Computed values

With DFT-r2SCAN, we obtain for tetragonal C3 Hf1 Zr2 (space group I4/mmm) (in the unit cell of HfTa2C3) a ρλ figure of merit for c-axis transport of 31.53 10⁻¹⁶ Ω m².

Calculations on Be (space group P63/mmc) (-1.2% uniaxial strain along [0001]) with optB88-vdW yield a ρλ figure of merit for c-axis transport of 23.32 10⁻¹⁶ Ω m², an E_strain of 1.364 meV per atom and a uniaxial stress (tension positive) of -4.248 GPa.

With DFT-r2SCAN, we obtain for tetragonal Nb2 Ru3 Ti1 (space group P4/mmm) a ρλ figure of merit for c-axis transport of 6.986 10⁻¹⁶ Ω m².

With RPBE, we obtain for hexagonal WC (space group P-6m2) a ρλ figure of merit for c-axis transport of 30.35 10⁻¹⁶ Ω m².

Calculations on tetragonal N1 Si1 Ti1 (space group I41md) with DFT-PBEsol yield a ρλ figure of merit for c-axis transport of 14.18 10⁻¹⁶ Ω m².

Calculations on tetragonal Si2 Ta1 Ti1 (space group P4/mmm) (in the unit cell of TiTaAl2) with DFT-PBEsol yield a ρλ figure of merit for c-axis transport of 8.939 10⁻¹⁶ Ω m².

Calculations on rhombohedral B2 Re1 (space group R-3m) with DFT-r2SCAN yield a ρλ figure of merit for c-axis transport of 12.68 10⁻¹⁶ Ω m².

Calculations on alpha-Ti (space group P63/mmc) with DFT-r2SCAN yield a ρλ figure of merit for c-axis transport of 10.49 10⁻¹⁶ Ω m².

With DFT-r2SCAN, we obtain for cubic ReO3 (-3% equibiaxial strain in (111), other strain components zero) a ρλ figure of merit for c-axis transport of 12.07 10⁻¹⁶ Ω m², an E_strain of 45.81 meV per atom and a mean in-plane stress σ_∥ (positive = tensile) of -19.83 GPa.

With DFT-r2SCAN, we obtain for tetragonal La1 Ru1 Si3 (space group I4mm) a ρλ figure of merit for c-axis transport of 12.46 10⁻¹⁶ Ω m².

Calculations on hexagonal Ir1 Ru5 (space group P-6m2) with DFT-PBEsol yield a ρλ figure of merit for c-axis transport of 4.959 10⁻¹⁶ Ω m².

With PW91, we obtain for hexagonal close-packed Zn a ρλ figure of merit for c-axis transport of 7.588 10⁻¹⁶ Ω m².

Calculations on tetragonal Ge4 Mo1 Ti1 (space group P4/mmm) with DFT-PBEsol yield a ρλ figure of merit for c-axis transport of 21.45 10⁻¹⁶ Ω m².

With DFT-PBEsol, we obtain for ReGa2 (space group P63/mmc) a ρλ figure of merit for c-axis transport of 20.22 10⁻¹⁶ Ω m².

Calculations on hcp Mg with DFT-PBEsol yield a ρλ figure of merit for c-axis transport of 8.812 10⁻¹⁶ Ω m².

With DFT-r2SCAN, we obtain for trigonal Ga3 Ni2 (space group P-3m1) a ρλ figure of merit for c-axis transport of 18.20 10⁻¹⁶ Ω m².